tetragonal Cd2ZnSi2O7 (No. 113) was studied in r2SCAN, where its mass per unit volume equals 5.13 g/cc, its decomposition energy (negative if stable) equals 70 meV per atom and its cohesion energy equals 4.92 eV atom⁻¹.
SrCu3Te3 (R3m) was studied in r2SCAN, where its mass per unit volume equals 6.19 g/cc, its decomposition energy (negative if stable) equals 83 meV per atom, its cohesion energy equals 3.46 eV atom⁻¹ and its Fermi-level density of states equals 0.42 per eV per atom.
BNH2 (Pmn21) was studied in r2SCAN+rVV10, where its mass per unit volume equals 1.79 g/cc, its decomposition energy (negative if stable) equals 64 meV per atom and its cohesion energy equals 4.59 eV atom⁻¹. Experimentally, BNH2 (tetragonal, P41212) has a density of 1.115 g/cm³ (115 K, calculated from lattice parameters).
orthorhombic barium zinc oxysulfide (No. 63) was studied in r2SCAN+rVV10, where its mass per unit volume equals 5.42 g/cc, its decomposition energy (negative if stable) equals -39 meV per atom and its cohesion energy equals 4.55 eV atom⁻¹.
monoclinic (HF)(NF3) (No. 4) was studied in rev-vdW-DF2, where its mass per unit volume equals 1.84 g/cc and its decomposition energy (negative if stable) equals 2 meV per atom.
Within r2SCAN+rVV10, LiInSnSe4 (I-4) is found to have a mass per unit volume of 4.74 g/cc, a decomposition energy (negative if stable) of 30 meV per atom and a cohesion energy of 3.40 eV atom⁻¹.
Within r2SCAN+rVV10, tetragonal LiTlCl4 (No. 82) is found to have a mass per unit volume of 3.69 g/cc, a decomposition energy (negative if stable) of 51 meV per atom and a cohesion energy of 2.82 eV atom⁻¹.
tetragonal LaBe2N2 (No. 141) was studied in r2SCAN, where its mass per unit volume equals 4.65 g/cc, its decomposition energy (negative if stable) equals 330 meV per atom, its cohesion energy equals 5.15 eV atom⁻¹ and its Fermi-level density of states equals 0.38 per eV per atom.
Within r2SCAN+rVV10, monoclinic TlCu4Te4 (No. 12) is found to have a mass per unit volume of 6.95 g/cc, a decomposition energy (negative if stable) of 15 meV per atom, a cohesion energy of 3.33 eV atom⁻¹ and a Fermi-level density of states of 0.34 per eV per atom.
Within r2SCAN+rVV10, tetragonal Cs2K5O2I3 (No. 139) is found to have a mass per unit volume of 3.49 g/cc, a decomposition energy (negative if stable) of 1 meV per atom and a cohesion energy of 2.86 eV atom⁻¹.
Within r2SCAN, 2H-LiTaS2 is found to have a mass per unit volume of 6.65 g/cc, a decomposition energy (negative if stable) of 40 meV per atom and a cohesion energy of 5.27 eV atom⁻¹.
orthorhombic BaIrB (No. 64) was studied in r2SCAN, where its mass per unit volume equals 8.60 g/cc, its decomposition energy (negative if stable) equals 153 meV per atom, its cohesion energy equals 5.49 eV atom⁻¹ and its Fermi-level density of states equals 0.33 per eV per atom.